Computed values

## N vacancy plus H close to the interface between Al₂SiO₅ and the (0001) face of GaN, 0.8 Å inside GaN from interface 2, Al₂SiO₅/GaN on the (000-1) N face
hybrid DFT (HSE06) results
remark: one site in one model; its depth differs with its charge; this method missed its lab check
isotropic Ga-69 hyperfine coupling of the atom with the most spin (charge state -1): 1878.9 MHz

## m-zirconium oxide, Ag_Zr, charge +2, spin 1/2, about C1 symmetry, nucleus: O with 1 Ag at 2.10 Å and 3 Zr at 2.24 to 2.57 Å, 2.57 Å from the atom with the most spin
r²SCAN on HSE06 geometries results
remark: a lower, rearranged state exists
quadrupole coupling eQVzz/h of ¹⁷O: -7.38 MHz
net spin on the atom (in its Voronoi cell): 0.079 electrons

## disilicon dinitride oxide, N knock-on, sinoite lattice with c < b < a, 3-fold Si-coordinated site, cell size 200 atoms, temperature 0 K, [0.24 -0.08 -1] knock-on, 35° off the vector to a bonded neighbour, Si atom 1.4 Å ahead with a lateral offset of 1.0 Å, one simulation with 20.6 eV transferred to the struck atom
r²SCAN molecular dynamics results
time of the highest potential energy: 56.7 fs
distance of the struck atom from its site (at the highest potential energy): 2.74 Å
closest N-N approach in the cell: 2.12 Å
closest N-O approach in the cell: 1.40 Å
closest N-Si approach in the cell: 1.29 Å
closest O-O approach in the cell: 2.44 Å

## Al- and Nb-codoped o-HfO₂ (Pca2₁), Al at 6.25% and Nb at 6.25% of the cation sublattice, film orientation (001), biaxial strain 0%, one Hf₂₈Al₂Nb₂O₆₄ SQS, switching path: uniform, via Pbcm, oxygen through the cation planes
DFT (PBEsol) results
remark: the same calculation in r2SCAN+rVV10 missed its lab check; real films switch at far lower fields
intrinsic coercive field from the path's steepest slope (forward): 16.4 MV/cm
intrinsic coercive field from the path's steepest slope (backward): 15.4 MV/cm

## amorphous InGaO_x (In/Ga = 1/2), O atom (of those within 4 Å) whose 1s level changes most at an O vacancy (charge +2)
DFT (r2SCAN) results
remark: such values missed their lab check; a learned potential made the glass; some sites include a lasting rearrangement of the glass
size of the quadrupole coupling C_Q of ¹⁷O (mean over 37 sites): 4.87 MHz
size of the quadrupole coupling C_Q of ¹⁷O (lowest of 37 sites): 0.49 MHz
size of the quadrupole coupling C_Q of ¹⁷O (highest of 37 sites): 7.22 MHz
scatter (1σ) of the size of the quadrupole coupling C_Q of ¹⁷O (over 37 sites): 1.80 MHz
size of the quadrupole coupling C_Q of ¹⁷O (mean over the 8 sites where it's bonded to 3 Ga): 5.94 MHz
size of the quadrupole coupling C_Q of ¹⁷O (mean over the 5 sites where it's bonded to 2 In and 1 Ga): 5.94 MHz

## surface reaction MoOCl₄_ads → MoOCl₃_ads + Cl_ads on Mo(321) with 5.4 × 10¹⁴ cm⁻² of preadsorbed Si, 1.11 nm² surface supercell
harmonic transition-state theory on r²SCAN+rVV10//rev-vdW-DF2 results
remark: the same calculation in rev-vdW-DF2 missed its lab check on clean surfaces' barriers; may be too fast, as any rise to the separated fragments isn't counted; further bonds break past the saddle
log10 of the reaction probability per collision from the gas (300 °C): 0.0

## water-induced Ge–N bond breaking at an oxidized germanium nitride surface under aqueous conditions (cluster model: GeF₃-NH₂), extra explicit H2O: 3, medium: pure water, mechanism: associative
r²SCAN-D4/SMD//B3LYP-D4 results
remark: this method missed its lab check
Gibbs energy of the reactant complex relative to the separated reactants (25 °C): 24.2 kJ/mol
Gibbs energy of the first intermediate relative to the separated reactants (adduct, 25 °C): -27.2 kJ/mol
Gibbs energy of the second transition state relative to the separated reactants (H transfer, 25 °C): -31.0 kJ/mol
Gibbs energy of the second intermediate relative to the separated reactants (adduct, 25 °C): -38.4 kJ/mol
Gibbs energy of the third transition state relative to the separated reactants (2 H transfers, 25 °C): -36.1 kJ/mol
Gibbs energy of the third intermediate relative to the separated reactants (adduct, 25 °C): -62.4 kJ/mol

## IrO₂(110) at zero adsorbate coverage, etch step *OH + *OH → *O + H2O(g) (H2O forming from OH and a neighbouring OH; once the site has reacted with 2 HBr), surface unit cell of 1.20 nm²
transition-state theory on RPBE//r²SCAN+rVV10 results
remark: not checked against measurements; the initial surface may have a lower form; the products lie above the transition state
log10 of the rate constant of crossing the barrier in s⁻¹ (25 °C): -23.2
log10 of the rate constant of crossing the barrier in s⁻¹ (250 °C): -7.2
log10 of the rate constant of crossing the barrier in s⁻¹ (600 °C): 1.4